We ran DFT-r2SCAN on Cd substituting for Ga in Sr3Ga2As4 [C2/m] (1 in 6) and found that its substitution energy is 0.38 eV.
When the (0001) surface of Cu3Si [P63/mmc] (4.1 Å film) is calculated with DFT-r2SCAN, the mean distance to the nearest neighbour is 2.493 Å, the distance between the film's outermost nuclei is 2.093 Å and the shortest distance between two atoms is 2.493 Å.
We ran DFT-HSE06 on a neutral Sb monovacancy (V(Sb)) (next to 8 Cs and 3 K) in hexagonal Cs₄RbKSb₂ [P6̄m2, No. 187] (32-site supercell, all Δμ = 0 relative to the elemental phases) (remark: doubtful: it includes the strain energy of another functional's geometry) and found that its defect formation energy is 2.70 eV.
We ran DFT-HSE06 on a (112̄0)-oriented surface of trigonal Pd₂CuIn [P3m1, No. 156] (5.8 Å thick layer) and found that its work function is 4.33 eV.
We ran DFT-HSE06 on a (001)-oriented film of Pb₂O₃ (ca. 9 Å thick, outermost lead exchanged for silicon) and found that its electron affinity is 5.40 eV.
We ran SevenNet-l3i5 (machine-learned potential) on orthorhombic NaCu₃ZrTe₂S₂ [Cmm2, No. 35] and found that its elastic Debye temperature is 209.3 K.
We ran r2SCAN+rVV10 on a (001)-oriented surface of monoclinic Ni₃Cu₄ [C2/m, No. 12] (5.2 Å thick layer) and found that its density of states within about 0.2 eV of the Fermi level is 0.708 states/eV per atom, its spin polarisation near the Fermi level is -52.69 % and its largest spin moment on one atom is 0.726 μB.
We ran DFT-PBEsol on a neutral Nb vacancy in Nb2V3Al [R-3m] (24-atom cell) and found that its density of states within about 0.4 eV of the Fermi level is 1.088 states/eV per atom.
When orthorhombic Cd₅ZnS₄Se₂ [Pmm2, No. 25] is calculated with DFT-PBEsol, the hole mass (harmonic mean over directions) is 0.236 m_e.
We ran r2SCAN+D4 on CsLiCdO2 [P-1] (remark: doubtful: it includes the strain energy of another functional's geometry) and found that its energy of formation is -1.49 eV per atom.
We ran DFT-PBEsol on a (112̄0)-oriented surface of hexagonal Nb₄GeC₂Sb [P6̄m2, No. 187] (8.2 Å thick layer) and found that its computed band gap is 0.00 eV.
When neutral antisite Mg on the Pd sublattice (Mg(Pd)) in orthorhombic MgPd₂Au₅ [Pbam, No. 55] (32-site supercell, all Δμ = 0 relative to the elemental phases) is calculated with r2SCAN+D3(BJ), the defect formation energy is -0.73 eV.
We ran DFT-HSE06 on the (001) surface of Cs2PuO2Cl4 [C2/m] (5.9 Å film) and found that its largest spin moment on one atom is 1.677 μB.
We ran vdW-DF-cx on a (010)-oriented surface of monoclinic NiWO₄ [P2₁/c, No. 14] (4.7 Å thick layer) and found that its ionization potential is 7.09 eV.
When CdHg3STe3 [Amm2] is calculated with DFT (LDA), the energy of formation is -0.22 eV per atom.
We ran r2SCAN+D3(BJ)-ATM on a Sb-on-Se substitution (Sb(Se)) (site 2 of 10) in a sheet of Hf₃ZrTiSe₁₀ (1/20 substitution) and found that its substitution energy is 2.68 eV.
We ran DFT-HSE06 on a Cd-on-Al substitution (Cd(Al)) in orthorhombic ScIn₂Al₂N₅ [Imm2, No. 44] (1/10 substitution) and found that its substitution energy is 5.57 eV.
We ran PET-OMat-S (machine-learned potential) on monoclinic V₂MnSn₂Si₄ [C2, No. 5] and found that its energy of formation is -0.01 eV per atom.
We ran vdW-DF2 on a (101̄0)-oriented surface of trigonal Ba₂MgF₆ [P3̄m1, No. 164] (9.9 Å thick layer) and found that its ionization potential is 6.34 eV.
We ran DFT-r2SCAN on a (0001)-oriented film of Au₃Sb₂ (~8 Å thick) (remark: doubtful) and found that its work function is 4.44 eV.
We ran vdW-DF-cx on the (100) surface of Au2In [Cmc21] (6.6 Å film) (remark: doubtful: the cells may differ in a second way, such as a distortion that only some of them made, so their differences needn't come from the stated change) and found that its density of states within about 0.2 eV of the Fermi level is 0.368 states/eV per atom.
When orthorhombic NbW₃Se₈ [Imm2, No. 44] is calculated with GFN1-xTB (tight binding), the density of states within about 0.4 eV of the Fermi level is 0.359 states/eV per atom.
When a Zr-on-Ca substitution (Zr(Ca)) (site 2 of 3) in CaSiO₃-walstromite (1/6 substitution) is calculated with SCAN0, the computed widest gap near the Fermi level is 5.419 eV, the computed gap between filled and empty levels is 1.735 eV, the net spin moment of the cell is 2 μB and the largest spin moment on one atom is 1.330 μB.
We ran PET-OMat-S (machine-learned potential) on monoclinic Mg₄Zn₂Cd₂TeSSe₆ [Cm, No. 8] and found that its shear modulus (Hill average) is 16.99 GPa, its Young's modulus (Hill average) is 45.33 GPa, its highest zone-centre vibration of the computed cell is 335.9 cm⁻¹, its energy of mixing from Mg2ZnCdSSe3 and Mg2ZnCdTeSe3 in the Cm structure is 3.044 meV/atom, its Poisson's ratio (Hill average) is 0.334 and its longitudinal speed of sound in a polycrystal is 4.049 km/s.
When neutral antisite Ni on the Mn sublattice (Ni(Mn)) in tetragonal MnNi₂Zn [P4/mmm, No. 123] (32-site supercell, all Δμ = 0 relative to the elemental phases) is calculated with PET-OMat-S (machine-learned potential) (remark: doubtful: it relaxed to a cell whose proportions differ from the given one's by over 8%), the defect formation energy is 0.31 eV.
We ran DFT-r2SCAN on a (001)-oriented surface of tetragonal Sc₅SnBi₄ [I4/m, No. 87] (8.9 Å thick layer) and found that its work function is 4.51 eV.
We ran DFT-HSE06 on the (100) surface of Ba2ThS6 [P42/nmc] (8.2 Å film) and found that its ionization potential is 4.79 eV.
We ran DFT-HSE06 on cubic CsBH₄ [F4̄3m, No. 216] and found that its computed smallest direct gap is 6.927 eV.
When a Cd-on-Mg substitution (Cd(Mg)) in hexagonal MgMoN₂ [P6₃/mmc, No. 194] (1/8 substitution) is calculated with DFT-HSE06, the substitution energy is 4.34 eV.
We ran MVS on tetragonal ScAl₃As₄S₁₆ [I4̄, No. 82] and found that its hole mass (harmonic mean over directions) is 1.829 m_e.
We ran optB88-vdW on Ru substituting for Co (site 6 of 8) in Co4Ni2Cu [P3m1] (12.5% Ru) (remark: doubtful) and found that its net spin moment of the cell is 12.8 μB.
We ran DFT-HSE06 on Sn5BiSe6 [C2/m] and found that its density of states within about 0.4 eV of the Fermi level is 0.254 states/eV per atom.